Crystal & Space group & System & Functional & Remark & Result \\
\hline
monoclinic HfO2 & - & arsenic substitutional on hafnium (As_Hf), M_tot = 0 μ_B at q = +1, M_tot = 1 μ_B at q = 0 & HSE06 + one-dimensional multiphonon theory & one charge is never the lowest (negative U); from an extrapolated curve; other routes probably dominate; depends on where the coupling is taken; such values missed their lab check badly, and real capture can be far faster & direct multiphonon electron capture cross-section at 300 K, charge state +1 3.6e-16 cm²; direct multiphonon electron capture cross-section at 150 K, charge state +1 4.1e-16 cm²; direct multiphonon electron capture cross-section at 450 K, charge state +1 4.1e-16 cm²; direct multiphonon electron capture coefficient at 300 K for the defect in charge state +1 3.4e-09 cm³/s; thermal activation energy of σ_n near 300 K, electron capture at q = +1 0.00 eV \\
bare CoSi2(111), ending in a Si-Co-Si trilayer & - & B atom (in BCl2; bonded to 2 Cl, and to Co of the surface) of reacted BCl3 (split into BCl2 (on Co and Si) and Cl (on Co and Si)), coverage 0.91 per nm² & PBEsol ΔSCF on r2SCAN+rVV10 geometries & not checked against measurements; other products may be lower & B 1s chemical shift from boron bonded to 3 Cl in the free BCl3 molecule, vacuum-referenced by adding the adsorbate-free surface's work function -3.94 eV \\
alpha-Al2O3 & R-3c, rhombohedral & aluminum monovacancy (V_Al), charge state -3, free-carrier scattering neglected, defect concentration 1 × 10²⁰ cm⁻³, directionally averaged & HSE06 (partly with r2SCAN force constants) + T-matrix and Boltzmann transport & the same calculation in r2SCAN missed its lab check on dopants that give free carriers; the defect's scattering is probably a little low; the change in the bonds probably reaches beyond the atoms calculated; a lower structure may have been missed; this charge state may not be the stable one & κ_lat at 300 K with boundary scattering (L = 20 nm) 10.1 W/m·K; κ_lat at 300 K with boundary scattering (L = 100 nm) 15.8 W/m·K; κ_lat at 300 K with boundary scattering (L = 1000 nm) 23.4 W/m·K \\
Cl on O's site in amorphous In-Ga-Zn oxide (In:Ga:Zn = 1:2:1) & - & at an O site originally bonded to Ga at 1.84 Å, Zn at 1.88 Å, Ga at 1.88 Å, Fermi level at the conduction band minimum, against ½Cl2 and ½O2 & DD-PBE0 & a learned potential made the glass; not checked against measurements; one site in one model; may include the glass's own relaxation; the ion has left its site, so it's more like an interstitial near a neutral vacancy; includes a lasting rearrangement of the glass & defect formation energy, q = -1 3.66 eV \\
Si interstitial inside the layer of free-standing monolayer 2H-WS2 & - & - & r2SCAN+rVV10 & the same atoms are lower as another defect; not checked against measurements & binding energy of the free neutral atom to the sheet (positive if bound) -0.32 eV \\
F interstitial at the coincidence interface between tetragonal WSi2(110) and Ta-terminated TaN(0001) (WC structure) & - & Γ = 1/0.71 atoms/nm², 4:9 interface supercell, twisted by 0.2°, TaN lattice strained 3.1% and 2.3% & r2SCAN meta-GGA & not checked against measurements; an idealized interface, with no sites tried inside the TaN & lowest segregation energy relative to an interstitial site in bulk WSi2 (negative = favored) -4.55 eV \\
bare Ru(0001) & - & reaction Hf(NEtMe)4 → C12H31HfN4* + H* (by C-H scission; Hf(NEtMe)4 = tetrakis(ethylmethylamido)hafnium) at a full inhibitor layer of acetylacetone (enol) (bound by Hacac → C5H7O2* + ½ H2; 2.5 per nm²), less one molecule per cell,, 1.57 nm² cell & r2SCAN+rVV10 & - & q_Bader of the reacting Ru atom at the transition state 0.00 e; q_Bader of the reacting C atom at the transition state 0.52 e; q_Bader of the reacting H atom at the transition state -0.21 e \\
wurtzite AlN & P63mc & P on N's site, charge +3, spin 1/2, about C1 symmetry, nucleus: N with 4 Al at 1.83 to 1.91 Å, 3.19 Å from the atom with the most spin, mean of 2 alike & r2SCAN on HSE06 geometries & a lower, rearranged state exists; in a test radical the isotropic part was over 25% off the all-electron value & isotropic ¹⁴N hfcc 10.2 MHz; axial part b of the ¹⁴N hyperfine interaction (A∥ = a_iso + 2b) 4.26 MHz \\
reaction NH2* + O* → NH* + OH* on the Pt(111) surface & - & - & r2SCAN+rVV10//rev-vdW-DF2 & the same calculation in rev-vdW-DF2 missed its lab check & activation barrier from reactants adsorbed at infinite separation 1.09 eV \\
amorphous In-Ga-Zn-O (In:Ga:Zn = 4:1:1) & - & O atom (bonded to 3 In and 1 Ga; 2.65 Å from the defect) at an O vacancy holding one H (charge -1; as H on metal; the missing O was bonded to 3 In and 1 Zn; nearest metals Ga at 1.7 Å, In at 1.7 Å, In at 2.5 Å, In at 2.9 Å and Zn at 3.2 Å) & LAK on r2SCAN geometries & such values missed their lab check; a learned potential made the glass; metals trap two of the electrons, and in HSE06 such forms are almost never as stable as charge +1 & ¹⁷O QCC (C_Q) 2.42 MHz \\
the gas-phase dissociative electron attachment e⁻ + AsI3 → AsI2 + I⁻ & - & - & r2SCAN-D4//ωB97X-D3(BJ) & not checked against measurements & E_th (thermochemical, 0 K) -1.16 eV \\
HCN* on Rh(211) & - & - & rev-vdW-DF2 & - & shortest C–Rh bond length between adsorbate and surface 2.08 Å; shortest N–Rh bond length between adsorbate and surface 2.02 Å; intra-adsorbate C–H bond length 1.11 Å; intra-adsorbate C–N bond length 1.37 Å \\
Si-C bond breaking in the Si(OH)F2-CH2SiH3 model cluster for SiC or SiCO (etch species: HF2⁻, solvent: water) & - & 1 M etchant, 3 more waters treated explicitly, associative channel & ωB97M-V/SMD//B3LYP-D4 & this method missed its lab check; B3LYP-D4 and ωB97M-V disagree, so the saddle may be misplaced & overall free-energy barrier ΔG‡ (25 °C, largest climb from the reactants or any earlier minimum) 106.9 kJ mol⁻¹; per-bond log10 TST rate (rate in s⁻¹) for 1 M etchant at T = 25 °C -5.9; log_10 of the per-bond second-order Eyring rate constant (M⁻¹ s⁻¹) at 25 °C in the dilute limit -5.9 \\
Al(CH3)Br2 on Al-terminated Al3Ta(110) & - & - & r2SCAN+rVV10//rev-vdW-DF2 & the same calculation in rev-vdW-DF2 missed its lab check on binding energies & G_ads (harmonic), 10 Pa, 200 °C -0.88 eV; G_ads (harmonic), 10 Pa, 300 °C -0.61 eV; G_ads (harmonic), 10 Pa, 400 °C -0.35 eV \\
EtSH adsorbed on Si(100)-(2×1), with one H on each dimer atom & - & undissociated, 0.85 molecules/nm² & HSE06-D3//r2SCAN+rVV10 & not checked against measurements & E_ads (negative for stable adsorption) -0.38 eV \\
MgO(100) (clean surface) & - & Cl atom (bonded to Si; one of 3 alike) of intact adsorbed Si2Cl6, surface coverage 0.71 nm⁻² & HSE06 ΔSCF on r2SCAN+rVV10 geometries & its lab check passed, but had no case like this; a bond of the surface opens & Cl 2p3/2 XPS binding energy referred to the vacuum level of the surface before adsorption and calibrated to a single measured peak 204.31 eV \\
bare (110) face of molybdenum & - & MoO2Cl2 adsorbed on a full inhibitor layer of acetic acid (bound by AcOH → C2H3O* + O* + ½ H2; 3.9 per nm²), A = 1.54 nm² per cell & optB88-vdW//r2SCAN+rVV10 & not checked against measurements & molecular E_ads, negative for exothermic adsorption -1.89 eV \\
hydroxylated bixbyite In2O3(111), with 3.4 bridging OH per nm², after adsorbing 2.3 HF per nm² & - & 1.78 nm² cell & RPBE//r2SCAN+rVV10 & a rebuilt layer, which a real surface needn't reach & shift of the vacuum level from the unmodified surface, relative to the potential deep in the slab 1.12 eV \\
near-interface Si dangling bond with three N back-bonds at Si3N4 on both polar faces of Al0.25Ga0.75N & - & 1.0 Å into the amorphous Si3N4 from interface 2, the N face, (000-1), of Al0.25Ga0.75N against Si3N4, total charge 0, reaction: among the atoms of Si• + HCl, a step that breaks N-Si and Si-H and forms N-H and Si-Cl & r2SCAN+rVV10 + transition-state theory with a kT/h prefactor & one path at one site in one model; a more direct path may be much lower; not checked against measurements & log10 of the zero-point-energy-corrected forward reaction frequency in Hz (s⁻¹) at 125 °C -1.1; log10 of the zero-point-energy-corrected forward reaction frequency in Hz (s⁻¹) at 400 °C 4.9 \\
amorphous Na2Si2O5 network & - & reaction Si-O + H2O → Si-OH + H-O of one molecule with one Si-O bond, at one 1.67 Å bond selected for low product energy, attacked Si coordinated by 4 O, leaving O by 2 Si and 1 Na, its other bonds at 92° and 150° to the breaking bond & r2SCAN+rVV10 & a learned potential made the glass; other bonds change too & ZPE correction to the energy of the reactant complex (relative to the isolated molecule and pristine glass) 0.14 eV; reaction-energy zero-point correction ΔZPE (free gas and pristine glass as reference) 0.12 eV \\
a-HfO2/1L-WSe2 heterostructure & - & O atom (bonded to 2 Hf at 1.93 to 1.99 Å with an angle of 109°; 0.0 Å from the defect's centre; 1.5 Å into the amorphous HfO2 from the interface) at an O dangling bond (backed by two Hf) (charge -1; 1.5 Å into the amorphous HfO2 from the interface) in a stack & PBEsol ΔSCF on HSE06+D3(BJ) geometries & atoms' shifts narrowly missed their lab check; one small model of the interface & O 1s chemical shift from the average binding energy in the bulk-like region of the amorphous HfO2 in the absence of the defect -1.12 eV; O 1s binding energy shift due to initial-state effects, relative to the line averaged over the interior of the amorphous HfO2 before the defect is introduced -1.08 eV; final-state term in ΔE_B(O 1s), taking the interior mean of the defect-free amorphous HfO2 as zero -0.04 eV \\
amorphous SiO2 with 4.1 OH per nm² & - & reaction O-[C5H13O2Si]* + Hf(OtBu)4 → O-Hf(OtBu)3* + [C5H13O2Si]OtBu (Hf(OtBu)4 = tetrakis(tert-butoxo)hafnium) at a full inhibitor layer of trimethoxy(propyl)silane (bound by Si(nPr)(OMe)3 + H* → SiC5H13O2* + CH4O; 2.8 per nm²), less one molecule per cell,, 1.45 nm² cell & r2SCAN+rVV10 & not checked against measurements; one patch of a glass that a learned potential made; the separated products may be too high; the slab has a lower form & reaction energy including product desorption, relative to the separated reactants -0.48 eV \\
an isolated pair of neutral Li and Zn atoms & - & lowest electronic state found, relative to the separate atoms & scalar-relativistic r2SCAN & not checked against measurements & interaction energy at a separation of 1.3 Å 6.848 eV; interaction energy at a separation of 1.4 Å 5.016 eV; interaction energy at a separation of 1.5 Å 3.679 eV; interaction energy at a separation of 1.6 Å 2.697 eV; interaction energy at a separation of 1.8 Å 1.459 eV; interaction energy at a separation of 2 Å 0.644 eV \\
InAs & - & carbon substitutional on arsenic (C_As), net charge -1 e & r2SCAN meta-GGA & - & C off-centering distance d_off 0.00 Å \\
amorphous InGaZnO4 & - & Ga atom (neighbours O at 1.81, 1.84 and 1.88 Å; H at 1.59 Å; nearest metal Ga at 2.81 Å; 1.59 Å from the defect) at interstitial H (charge -1; as H on metal; nearest metals Ga at 1.6 Å, Ga at 2.1 Å, Zn at 3.3 Å, In at 3.3 Å and Ga at 3.3 Å) & LAK on r2SCAN geometries & such values missed their lab check; a learned potential made the glass; usually not the lowest form at this charge & ⁷¹Ga NMR quadrupolar coupling parameter C_Q 17.1 MHz; asymmetry parameter of the nuclear quadrupole interaction 0.27 \\
reaction Al(dmap)I* → Al(dmap)* + I* on Al/Ni-terminated NiAl(110) & - & dmap: 1-dimethylamino-2-propoxide & harmonic transition-state theory on optB88-vdW//rev-vdW-DF2 & the same calculation in rev-vdW-DF2 missed its lab check on barriers & log10(k_1/s⁻¹), forward step, T = 200 °C 8.5; log10(k_1/s⁻¹), forward step, T = 300 °C 9.2; log10(k_1/s⁻¹), forward step, T = 400 °C 9.8; log10 of the reverse reaction rate per site in s⁻¹ at unit coverages and 300 °C 12.0 \\
ZrO2 + 3.12 at.% Sr (cation basis), orthorhombic Pbca, antipolar, with 1.56% of O sites empty to balance the dopant charge & - & +2% biaxial strain relative to the polar phase's (001) plane, lowest-energy orientation for this phase, one Zr31SrO63 SQS cell & HSE06 on r2SCAN+rVV10 geometries & not checked against measurements & computed band gap E_g (counting any defect levels) 5.31 eV \\
gaseous LaCp3 & - & name: tris(cyclopentadienyl)lanthanum & ωB97M-V without VV10//ωB97X-D3(BJ) & not checked against measurements & mean static electronic polarizability ⟨α⟩ 29.3 Å^3 \\
amorphous In-Ga-Zn oxide (In:Ga:Zn = 5:1:3) & - & Zn atom (bonded to 5 O; to 4 O without the defect; 2.82 Å from the defect) at interstitial H (charge +1; as a hydroxyl; nearest metals Zn at 2.6 Å, In at 2.8 Å, Zn at 2.8 Å, In at 2.9 Å and Ga at 3.0 Å) & HSE06 on r2SCAN geometries & such values missed their lab check; a learned potential made the glass; includes a lasting rearrangement of the glass; the sign means little, as η is near 1 & ⁶⁷Zn quadrupolar coupling constant C_Q -23.0 MHz \\
CCN on Al/Sc-terminated Al3Sc(111) & - & - & RPBE//rev-vdW-DF2 & the same calculation in rev-vdW-DF2 missed its lab check & ΔE_form with CH4, NH3 and H2 gases as the energy reference 4.14 eV \\
C in place of one Ti atom 4.2 Å below the TiN(100) surface & - & relaxed C position: off-site & rev-vdW-DF2 & this method missed its lab check on pure metals; run without spin, though it may be magnetic & energy cost of replacing one titanium atom by carbon, relative to gaseous CH4 less 2 H2 and to solid titanium 8.34 eV \\
O2 on hydroxylated β-Ga2O3(010) (5.8 terminal and 5.8 bridging OH per nm²) & - & undissociated, 0.73 molecules/nm² & r2SCAN+rVV10 & - & net charge of the adsorbed species by Bader partitioning -0.01 e; vacuum level shift upon adsorption -0.04 eV; absolute value of the Hirshfeld magnetic moment on the adsorbate 1.97 Bohr magnetons \\